Computed values

With DFT-r2SCAN, we obtain for cleavage along the (100) plane of ZnTe (F-43m, cubic) (cut between atomic planes 1.53 Å apart, with Zn outermost on one side and Te on the other) a largest atomic magnetic moment (at a rigid opening of 1.9 Å) of 0.18 μB, a largest atomic magnetic moment (at a rigid opening of 2.6 Å) of 0.20 μB and a largest atomic magnetic moment (at a rigid opening of 3.6 Å) of 0.22 μB. With PBE0-D3(BJ) on r2SCAN+rVV10 geometries, we obtain for the reaction Sn-O + NH3 → Sn-NH2 + H-O of one molecule with one Sn-O bond in SnO2 in the amorphous state (at one 2.01 Å bond picked for a low transition state, with the attacked Sn bonded to 6 O, and the leaving O to 3 Sn at angles of 132° and 138° to the bond) (remark: not checked against measurements; a learned potential made the glass; other bonds change too; the search is unsure in glasses with a metal) an energy of the molecule beside the bond before it reacts (relative to the free gas and the empty glass) of -0.73 eV. With G0W0@ωB97X-D3(BJ)//ωB97X-D3(BJ), we obtain for gaseous MoO(acac) (name: (acetylacetonato)oxomolybdenum) (remark: not checked against measurements; a ground state's spin is unsure) a binding energy of occupied level 19 (counted from the highest, with levels of like energy grouped) of 17.2 eV, a binding energy of occupied level 20 (counted from the highest, with levels of like energy grouped) of 18.3 eV, a binding energy of occupied level 21 (counted from the highest, with levels of like energy grouped) of 19.8 eV, a binding energy of occupied level 22 (counted from the highest, with levels of like energy grouped) of 23.0 eV, a binding energy of occupied level 23 (counted from the highest, with levels of like energy grouped) of 24.2 eV and a binding energy of occupied level 24 (counted from the highest, with levels of like energy grouped) of 25.0 eV. Calculations on the band of the Si-O stretch of OH bonded to Si (mixed with the bend of OH bonded to Hf and Si; motion of the slab's own bonds; 2 modes per cell) at the reacting site after the step Hf-O-H* + Zr(NMe2)4 → Hf-O-Zr(NMe2)3* + HNMe2 (earlier: HfCl4 binds at O-H and loses Cl as HCl, then H2O replaces the grafted group's Cl with OH, releasing HCl (three times)) on hydroxylated (101) face of α-cristobalite SiO2 with 4.9 OH nm⁻² present as single silanols (1.6 nm² cell) with r2SCAN+rVV10 (remark: not checked against measurements; the product may have lower forms) yield an infrared intensity (per cell, field normal to the surface) of 35 km/mol. Calculations on the reaction Rh(acac)(CO)2* → Rh(CH3C(O)CHC(CH2)O)(CO)2* + H* on Rh(211) precovered with 11.2 H per nm² (1.78 nm² cell, acac: acetylacetonate) with harmonic transition-state theory on r2SCAN+rVV10//rev-vdW-DF2 (remark: the same calculation in rev-vdW-DF2 missed its lab check on clean surfaces' barriers; the barrier may be too high, as the path starts above the reactants' lowest state; the slab's lower magnetic state isn't used; may be too fast, as any rise to the separated fragments isn't counted) yield a log10 of the forward rate constant in s⁻¹ (200 °C) of 5.2, a log10 of the forward rate constant in s⁻¹ (300 °C) of 6.4, a log10 of the forward rate constant in s⁻¹ (400 °C) of 7.3 and a log10 of the reaction probability per collision from the gas (300 °C, if the layer doesn't block it) of 0.0. Calculations on Mg on Ga's site next to Zn on Ga's site in β-Ga2O3 (C2/m) (charge 0, spin 1, on the Ga site with 4 O at a mean 1.84 Å and the Ga site with 6 O at a mean 2.00 Å, about C1 symmetry, nucleus: O with 3 Ga at 1.87 to 2.00 Å, 3.97 Å from the atom with the most spin) with DFT-HSE06 (remark: the ground state is unsure) yield a net p spin on the atom (in its PAW sphere) of 0.182 electrons. With LC-ωPBE-D3(BJ)/SMD//B3LYP-D4, we obtain for the Si–N bond-breaking reaction between H3PO4 and Si(NHSiH3)2(OH)-NHSiH3 (silicon nitride in the cluster approximation) under aqueous conditions (3 further explicit waters, etchant at 1 mol/L, associative path) (remark: this method missed its lab check) a Gibbs energy of the first intermediate relative to the separated reactants (adduct, 25 °C) of 5.0 kJ/mol, a Gibbs energy of the second intermediate relative to the separated reactants (adduct, 25 °C) of 0.3 kJ/mol and a Gibbs energy of the second transition state relative to the separated reactants (Si-N breaks, 25 °C) of 10.0 kJ/mol. With transition-state theory on PBEsol with r2SCAN+rVV10's prefactor, we obtain for an adsorbed Pt monomer on compressively strained Al(111) (1.5%, biaxial) (remark: not checked against measurements) a rate per path of hopping in the easiest direction (25 °C) of 6.6e+10 s⁻¹. Calculations on Na on Zn's site next to S on O's site in wurtzite ZnO (P63mc) (in its lowest form at each charge) with DFT-r2SCAN (remark: the pair may not be bound; not checked against measurements) yield a relaxation volume (charge -1, Fermi level at the valence band top) of 14.4 Å³, a relaxation volume (charge -1, Fermi level at the conduction band bottom) of 12.8 Å³, a slope of the formation energy with tensile biaxial strain in the (001) plane (charge -1, Fermi level at the valence band top) of -163 meV/% and a slope of the formation energy with tensile strain under uniaxial stress along [100] (charge -1, Fermi level at the valence band top) of -43 meV/%. Calculations on an O atom (bonded to 2 In, 1 Ga and 1 Zn at 1.95 to 2.30 Å) (the higher in coupling of 2 such) in amorphous mixed oxide of indium, gallium and zinc in the atomic proportions 2:1:1 (defect-free, quenched sample 8) with LAK on r2SCAN geometries (remark: such values missed their lab check; a learned potential made the glass) yield a quadrupole coupling C_Q of ¹⁷O of -1.56 MHz. With r2SCAN+rVV10, we obtain for one chlorine atom adsorbed on a 1T-phase SnS2 monolayer (remark: not checked against measurements) an adsorption energy from the free atom (negative if bound) of -0.755 eV. With PW6B95-D3(BJ)//ωB97X-D3(BJ), we obtain for the gas-phase protolysis WOClI3 + HI → WOI4 + HCl (remark: the same calculation in ωB97M-V missed its lab check on transition metals' reaction enthalpies) a reaction enthalpy at 298 K of 2.2 kJ/mol. With DFT-r2SCAN, we obtain for an O atom (bonded to 2 In and 1 Ga; 2.81 Å from the defect) at interstitial H (charge -1; as a hydroxyl; nearest metals Ga at 2.4 Å, Ga at 2.5 Å, Ga at 2.6 Å, Ga at 2.6 Å and In at 2.8 Å) in a-In-Ga-O (cation ratio In:Ga = 1:2) (remark: such values missed their lab check; a learned potential made the glass; metals trap two of the electrons, and in HSE06 such forms are almost never as stable as charge +1; includes a lasting rearrangement of the glass) a quadrupole coupling C_Q of ¹⁷O of 5.54 MHz and a field-gradient asymmetry η of 0.42. Calculations on NbAl3 (I4/mmm, tetragonal) (D022 structure, in tension along [001], other stresses relaxed) with RPBE yield a true tensile stress (at 15% tensile strain) of 24.9 GPa. With r2SCAN+rVV10, we obtain for one CO molecule on an unsupported monolayer of h-BN perforated by an 16-atom pore with the four-ring pyrene geometry and 10 singly H-capped rim atoms (the relaxed defect's two sides differ, and one is called the upper) a zero-point correction to the energy relative to the free gas (at the transition state for passing through) of 0.012 eV. Calculations on the third transition state in the aqueous oxidation of the Ge-Si bond of GeH(SiH3)(OH)-SiH3 (a cluster model of SiGe) by H2O2 with HCl (3 further explicit waters, etchant at 1 mol/L, its parts already together, multistep oxidation; at this point: Ge-O forms, O-O breaks and H transfer) with ωB97M-V/SMD//B3LYP-D4 yield a Ge-Si Wiberg bond order (bond to the leaving group) of 0.23, an intrinsic atomic orbital charge on the central Ge of 0.15 e, an intrinsic atomic orbital charge on the leaving Si of 0.91 e and a Ge-O Wiberg bond order (forming bond) of 0.09.